We ran r²SCAN on BaMg₂Cu₉ [R-3m, #166] and found that its density is 6.89 g/cm³, its energy above competing phases is 44 meV/atom, its cohesive energy is 3.40 eV/atom and its states at Fermi level is 0.37 per eV per atom. When Au₂Ti₇N₆ [P-3m1, #164] is calculated with r²SCAN, the density is 8.14 g/cm³, the energy above competing phases is 23 meV/atom, the cohesive energy is 6.19 eV/atom and the states at Fermi level is 0.53 per eV per atom.